The (101) face of tetragonal Y5AuCu4 (No. 123) (10.2 Å slab) was studied in PBEsol, where its surface energy per unit area equals 1.47 J/m2. Ag substituting for Pd (site 2 of 4) in HfPd9Zn2 (P4/mmm) (1 in 36) was studied in MACE-MPA-0 (machine-learned potential), where its substitutional energy equals -0.02 eV. rhombohedral Zn2Pt3Si (No. 166) was studied in r2SCAN, where its volume equals 15.4 Å³ per atom. Within GAM, monoclinic ordered In0.6Ga0.4As0.1P0.5Sb0.4 (No. 5) is found to have a calculated bandgap energy of 0.00 eV. tetragonal Sr2Pd2Ag (No. 127) was studied in LDA (remark: doubtful: it includes the strain energy of another functional's geometry), where its ΔEf equals -0.41 eV atom⁻¹. Within HSE06, a slab model of the (110) surface of Sc2HfCu (~9 Å thick, indexed on the ordered crystal's axes, outermost Cu replaced by Mn) is found to have a work function Φ of 3.49 eV. A neutral Pd vacancy (next to 8 Pd and 4 Ti) in TiPd6Bi (P4/mmm) (32-atom cell, from the pure elements) was studied in HSE06 (remark: doubtful: it includes the strain energy of another functional's geometry), where its defect formation enthalpy ΔHf equals 2.00 eV. Se_I (site 4 of 4) in monoclinic CsFeI4 (No. 14) (1 of 16 replaced) was studied in r2SCAN (remark: not the ground state), where its d_avg (doped site to nearest atom) equals 2.306 Å and its relative change in volume per atom equals 1.500 %.